Crystal  Symmetry  Functional  Result
BaBSe3  P2_1/c  r²SCAN with spin–orbit coupling  energy separation of the spin-split valence bands 0.00 meV; linear spin-splitting coefficient for holes 0.00 eV Å; magnitude of the conduction-band spin splitting 0.00 meV; conduction band spin splitting parameter αc 0.00 eV Å
BaIn6  P4/nbm  r2SCAN  Vzz at the Ba nucleus -1.15 ×10²¹ V/m²; barium electric field gradient (EFG) asymmetry parameter 0.00; modulus of the barium nuclear quadrupole coupling e²Qq/h 6.56 MHz; frequency of the uppermost Ba NQR line 3.28 MHz